First-principles data

- solid Rh(C11H18P)(CO) (C11H18P has SMILES CCP(CC)CCc1cc[cH-]c1), molecular crystal, space group Pna21, 4 formula units per primitive cell: PBE0-D4//rev-vdW-DF2 (remark: the same calculation in rev-vdW-DF2 missed its lab check on differences between like compounds) E_sub (no ZPE or thermal corrections) 105.6 kJ mol⁻¹, ΔH_sub(298 K) estimated as ΔE_static − 2RT 100.7 kJ mol⁻¹, van der Waals (D4) contribution to the static-lattice sublimation energy 105.3 kJ mol⁻¹